Simulation summary

When a surface Ru atom (bonded to H and 9 Ru; level with the adsorbate-free surface's top heavy atom; one of 2 alike) beside reacted trisilylamine (split into H6NSi3 (on Ru) and 3 × H (on Ru)) on adsorbate-free Ru(0001) (0.99 nm⁻² coverage) is calculated with r²SCAN ΔSCF on r²SCAN+rVV10 geometries (remark: its lab check passed, but had no case like this; other products may be lower), the Ru 3d5/2 core-level binding energy (CLBE, Fermi-level reference, aligned to one measured peak) is 279.70 eV, the ΔE$_B$(Ru 3d5/2) relative to the substrate line is -0.30 eV, the initial-state term of ΔE$_B$(Ru 3d5/2) relative to the substrate line is -0.23 eV and the core-hole screening contribution to the Ru 3d5/2 BE shift relative to the substrate signal is -0.07 eV.
When the transition state of the gas-phase reaction SiCl(CH3)3 + SiF(OSiH3)3 → SiF(CH3)3 + SiCl(OSiH3)3 (singlet path; second reactant: a molecular model of a fluoride; surface modeled: silica) is calculated with ωB97X-D3(BJ), the Si-Cl distance (breaking bond) is 2.74 Å, the Mayer bond order (MBO) of the Si–Cl bond being broken is 0.32, the Si-F distance (breaking bond) is 1.72 Å, the Mayer bond order (MBO) of the Si–F bond being broken is 0.70, the r(Si–F) for the bond being formed is 1.84 Å and the Mayer bond order of the incipient Si···F bond is 0.52.
When the reaction H2O(g) → OH* + H* (dissociative adsorption) at the two atoms of one dimer (bare Si and bare Si) on otherwise chlorine-covered, 2×1-reconstructed (001) surface of silicon (simulation box cross-sectional area: 2.36 nm2) is calculated with HSE06-D3(BJ)//r²SCAN+rVV10 (remark: not checked against measurements), the E$_{ads}$ before reaction (negative = bound) is -1.16 eV and the E$_{rxn}$ of the product vs. separated reactants is -2.77 eV.
When the reaction Si-O + H2O → Si-OH + H-O of one molecule with one Si-O bond in HfSiO$_4$ (amorphous) (one representative site: d(Si–O) = 1.61 Å, attacked Si neighbors 4 O, leaving O neighbors 1 Si + 2 Hf, ∠Si–O–X = 96°, 159° from this bond) is calculated with transition-state theory on r²SCAN+rVV10 (remark: not checked against measurements; a learned potential made the glass; other bonds change too; includes the molecule's move from another atom, where it may react more easily; rough, as the saddle's unstable mode wasn't resolved; the attacked bond doesn't fully break; no tunnelling or back reaction), the log10 of the pre-exponential factor in s⁻¹ at 25 °C, including the zero-point contribution is 13.2, the log10 of the pre-exponential factor in s⁻¹ at 400 °C, including the zero-point contribution is 12.9 and the log10 of the pre-exponential factor in s⁻¹ at 900 °C, including the zero-point contribution is 12.9.
When the reaction Mo(CO)6 → Mo(CO)5* + CO at a full inhibitor layer of trimethoxy(propyl)silane (bound by Si(nPr)(OMe)3 + H* → SiC5H13O2* + CH4O; 2.8 per nm²) on amorphous SiO2 with 4.1 OH per nm² (1.45 nm² cell) is calculated with HSE06-D3(BJ)//r²SCAN+rVV10 (remark: not checked against measurements; from a constrained structure, not a true saddle; one patch of a glass that a learned potential made; the slab has a lower form), the apparent barrier (transition state vs. separated reactants) is 3.56 eV, the reaction barrier from the adsorbed state is 4.08 eV and the inhibitor-induced shift in transition-state energy (inhibited minus uninhibited surface, each at its best site) is 3.31 eV.
We ran RPBE//rev-vdW-DF2 on the CHNH$_2$* fragmentation step giving NH$_2$* + CH* on an Mo(111) slab and found that its E$_a$ from the adsorbed reactant is 0.55 eV.
When the gas-phase ion-pair formation e⁻ + GaH3(NHMe2) → GaH2(NHMe2)⁺ + H⁻ + e⁻ is calculated with PBE0-D3(BJ)//ωB97X-D3(BJ) (remark: not checked against measurements), the E$_{th}$ (thermochemical, 0 K) is 8.23 eV.
We ran LAK on r²SCAN geometries on a Ga atom (bonded to 4 O; 3.82 Å from the defect) at interstitial H (charge -1; as a hydroxyl; nearest metals Ga at 2.5 Å, Ga at 2.5 Å, Ga at 2.8 Å, Ga at 3.0 Å and Ga at 3.0 Å) in a-Ga$_2$O$_3$ (remark: such values missed their lab check; a learned potential made the glass; metals trap two of the electrons, and in HSE06 such forms are almost never as stable as charge +1; includes a lasting rearrangement of the glass) and found that its ⁷¹Ga NMR quadrupolar coupling parameter C_Q is 9.5 MHz.
When a lone Pt atom on a free-standing graphene membrane with a divacancy, 4 of its perimeter carbon atoms being replaced by O is calculated with r²SCAN+rVV10 (remark: not checked against measurements), the activation energy for penetration of the sheet from the site where it lands is 2.39 eV.
When P21/c Hf$_{0.5}$Zr$_{0.5}$O$_2$ with 6.25% of the cations replaced by Al, charge-balanced by O vacancies at 1.56% site concentration (film constrained in plane to the (001) net of the polar phase, biaxially strained by +1%, own lowest-energy orientation, alloy modeled by one Hf$_{15}$Zr$_{15}$Al$_2$O$_{63}$ SQS) is calculated with DFT (PBEsol) (remark: not checked against measurements), the average low-frequency dielectric constant at constant strain is 18.6, the clamped static ε$_⊥$ with the long axis and the twofold axis in-plane is 21.5, the mean optical dielectric constant is 5.00, the lowest principal low-frequency permittivity at constant strain, electronic plus ionic is 15.7, the intermediate principal value of the clamped static dielectric tensor is 18.5 and the largest principal static dielectric constant at fixed strain is 21.6.
When the reaction Zr* + 4 F* + Zn(C2H5)2(g) → Zr vacancy + ZrF3(C2H5)(g) + ZnF(C2H5)(g) at a top Zr atom (originally bonded to 6 F) on β-ZrF4(100) (1.54 nm² cell) is calculated with HSE06-D3(BJ)//r²SCAN+rVV10 (remark: r2SCAN+rVV10 missed its lab check on which materials etch), the energy of the overall reaction per atom removed is 4.21 eV.
We ran scalar-relativistic r²SCAN on an isolated neutral Ti–Sn atom pair (lowest-energy state found, μ > 0 for Sn(δ+) polarity) and found that its μ(R = 0.25 Å) is 0.14 D, its μ(R = 0.3 Å) is 1.93 D, its μ(R = 0.35 Å) is 1.41 D, its μ(R = 0.4 Å) is -2.27 D, its μ(R = 0.45 Å) is -2.76 D and its μ(R = 0.5 Å) is -5.02 D.
When a pair made of interstitial hydrogen and interstitial hydrogen in theta-Al$_2$O$_3$ (charge 0, Cs symmetry, local vibrational mode: the 3rd highest of 5, a rattling of H2 mixed with its rotation, which is far from harmonic) is calculated with RPBE at r²SCAN's lattice, the harmonic frequency is 1106 cm⁻¹.
We ran r²SCAN-D4//ωB97X-D3(BJ) on the gas-phase dissociation Nb(NMe2) → Nb + NMe2 (remark: not checked against measurements) and found that its ΔE$_{diss}$(0 K) is 3.34 eV.
We ran ωB97X-D3(BJ) on the transition state of the gas-phase ligand metathesis of SiCl$_4$ with AlH(CH$_3$)$_2$ yielding SiHCl$_3$ and Al(CH$_3$)$_2$Cl (step 1 of 2 along the singlet reaction coordinate) and found that its d(Al–Cl) for the bond formed by the reaction is 2.49 Å and its Mayer bond index of the Al-Cl bond that the reaction creates is 0.34.
When copper substituting for gallium in CuAu-I ordered In$_{0.5}$Ga$_{0.5}$As (ordered alloy, ground-state structure in each charge state) is calculated with DD-r²SCAN (remark: not checked against measurements), the relaxation volume for q = -2, E$_F$ at the VBM is -4.5 Å3, the V$_{rel}$ (q = -2, E$_F$ = CBM) is -36.4 Å3, the change in formation energy per unit tensile biaxial strain in the (001) plane for charge state -2 with the Fermi level at the valence band maximum is 80 meV/% and the change in formation energy per unit tensile strain under uniaxial stress along [100] of the tetragonal cell, charge state -2, Fermi level at the valence band maximum is 39 meV/%.
We ran hybrid DFT (HSE06) on a pair made of an indium monovacancy and tungsten substituting for indium in monoclinic InGaZnO$_4$ (P2/m) (Ga and Zn ordered in rows, charge +1, spin 1/2, on the In site with 6 O at a mean 2.19 Å and the In site with 6 O at a mean 2.19 Å, about C1 symmetry, nucleus: In with 6 O at 2.09 to 2.28 Å, 2.23 Å from the atom with the most spin) and found that its e²Qq/h of ¹¹⁵In is 162 MHz, its quadrupolar asymmetry parameter η$_Q$ is 0.58, its spin density integrated over the atom's Voronoi cell is -0.005 electrons, its s-projected spin magnetization within the atom's PAW sphere is -0.003 electrons and its atomic p spin population ρ$_p$ (PAW sphere) is -0.005 electrons.
When gaseous Al(acac)3⁻ (doublet, anion of: tris(acetylacetonato)aluminium) is calculated with ωB97X-D3(BJ), the zero-point energy is 9.225 eV.
When polar orthorhombic (Pca21) ZrO2 with Ge on 6.25% of the cation sites, with the dopants filling adjacent cation planes in turn, normal to the polar phase's c axis (stress-free, Zr30Ge2O64 cell, lowest unconstrained path found for polarization reversal in 32 formula units) is calculated with r²SCAN+rVV10, the average volume per cation in the transition-state structure is 33.94 Å3 and the theoretical band gap (at the transition state) is 4.44 eV.
When H_i near the a-Al$_2$O$_3$/a-In$_3$GaZn$_2$O$_8$ interface (on the a-In$_3$GaZn$_2$O$_8$ side, 2.8 Å from interface 1, bonds: 1 O at charge +1, 1 In and 1 Zn at charge -1) is calculated with DFT (r2SCAN) (remark: one site in one model; one charge is only metastable; its depth differs with its charge; the same calculation in HSE06 missed its lab check), the ε(+1/0) − E$_{VBM}$, a-In$_3$GaZn$_2$O$_8$ is 3.83 eV and the ε(+1/-1) − E$_{VBM}$, a-In$_3$GaZn$_2$O$_8$ is 2.22 eV.
When N on O's site in amorphous In-Ga-Zn oxide (In:Ga:Zn = 3:2:1) (at an O site originally bonded to Ga at 1.82 Å, Zn at 1.88 Å, In at 2.14 Å, Fermi level at the conduction band minimum, against ½N2 and ½O2) is calculated with HISS (remark: a learned potential made the glass; not checked against measurements, and a related check on crystals missed; a single hole may be bound too weakly; one site in one model), the ΔE$_f$ (charge 0) is 4.51 eV.
We ran r²SCAN+rVV10//rev-vdW-DF2 on CH$_3$(ads) on NiAl(110), mixed Al–Ni termination (slab area 0.94 × 10⁻¹⁴ cm² per cell) (remark: not checked against measurements; a forced packing, past saturation) and found that its mean adsorption energy (per adsorbate, negative for favorable adsorption) at a surface density of 11.7 nm⁻² is -1.26 eV.
We ran r²SCAN with spin–orbit coupling on cubic Au$_2$Bi (Fd$\bar{3}$m) (r²SCAN geometry) and found that its product of bulk resistivity and electron mean free path, ρ₀λ, for constant mean free path is 23.4 ×10⁻¹⁶ Ω m².
We ran BEEF-vdW on rev-vdW-DF2 geometries on an ordered monolayer of the alkene C4H8 (Ge-H* + R-CH=CH2 → Ge-CH2CH2R*, R = ethyl) on H-terminated Ge(100)-(2×1) (one H per dimer atom) (3.13 molecules/nm², 1 per cell) (remark: this kind of calculation missed its lab check; such changes were mostly too negative) and found that its work function change upon coating (vacuum level shift, no band bending) is -0.67 eV.
We ran r²SCAN+rVV10 on an adatom of I on free-standing monolayer h-BN (remark: the conduction band edge is a weakly bound state; such values missed their lab check) and found that its (+/0) thermodynamic transition level below the conduction band edge is 6.10 eV and its (0/-) thermodynamic transition level below the conduction band edge is 2.95 eV.
We ran r²SCAN+rVV10 on an Os atom (bonded to 4 O) of gaseous osmium tetroxide (OsO4) (isolated gas-phase molecule) and found that its d_Os-O is 1.70 Å.
We ran DFT (r2SCAN) on Cu substituting for Ru in amorphous Ru$_{50}$Ta$_{50}$ (average over sites) (remark: a learned potential made the glass) and found that its Bader partial charge of copper is -0.44 e, its Bader region volume of the Cu atom is 12.7 Å3, its local magnetic moment of Cu is 0.0 μB and its NN distance around Cu is 2.51 Å.
When the fourth transition state in the aqueous cleavage of the Si-O bond of SiF3-OB(OH)2 (a cluster model of borosilicate glass) by F⁻ (3 further explicit waters, etchant at 1 mol/L, associative path; at this point: Si-O breaks) is calculated with ωB97M-V/SMD//B3LYP-D4, the WBI(Si–O_leaving) is 0.06, the intrinsic atomic orbital partial charge on the central silicon atom is 2.03 e and the IAO charge q(O) of the leaving atom is -0.75 e.
When beta-Ga$_2$O$_3$ (C2/m) containing 3.2×10²¹ fluorine atoms per cubic centimeter in place of 5.56% of its oxygen atoms (ordered neutral dopants, 3 Ga neighbors (1 tetrahedral), undoped-host lattice (r2SCAN), site sym. m, w/o SOC) is calculated with DFT (r2SCAN) (remark: not checked against measurements; another form is close in energy, and other methods may prefer it), the scattering potential of the dopant for conduction electrons (product of cell volume and r.m.s. matrix element, wave vector change 0.87 Å⁻¹, 1.74 eV from the band edge) is 40 eV Å³.
We ran r²SCAN + dilute-defect thermodynamics on Rh vacancy in Rh2Si (Pnma) (the 4c Rh site whose nearest neighbor is Si at 2.47 Å) (remark: not checked against measurements) and found that its effective energy of formation of the defect at low temperature, stoichiometric crystal is 1.42 eV.
When the gas-phase reaction RuI3 + H2 → RuHI2 + HI is calculated with ωB97M-V//PBE0-D3(BJ) (remark: not checked against measurements), the enthalpy of reaction at 298 K is 49.3 kJ mol⁻¹, the G(products) − G(reactants) at 298 K and 1 bar is 41 kJ mol⁻¹, the G(products) − G(reactants) at 500 K and 1 bar is 35 kJ mol⁻¹ and the G(products) − G(reactants) at 700 K and 1 bar is 30 kJ mol⁻¹.
We ran r²SCAN+rVV10 on the removal of one surface atom as HfCl4(g) on rearranged bare monoclinic HfO$_2$(001) after adsorption of 11.4 HCl/nm² (periodic surface cell, 1.05 nm² in area) (remark: not checked against measurements; a rebuilt layer, which a real surface needn't reach; an upper bound) and found that its E$_{rem}$, lowest value among the sites found, any ligands sourced from the surface is 2.41 eV.